compound  case  method  remark  C_Q (e²qQ/h) of ¹⁷O [MHz]  quadrupolar asymmetry
low-density amorphous InGaZnO$_4$ (5.24 g/cm³)  O atom (of a hydroxyl; neighbours Ga at 1.88 Å (which has 4 O), In at 2.15 Å (5 O); H at 0.993 Å; 0.99 Å from the defect) at an O vacancy holding two H (charge +2; as one H on metal and a hydroxyl; the missing O was bonded to 2 In and 2 Zn; nearest metals Zn at 1.9 Å, Zn at 2.0 Å, In at 2.3 Å, In at 2.7 Å and Ga at 3.5 Å)  r²SCAN  such values missed their lab check; a learned potential made the glass  5.96  0.77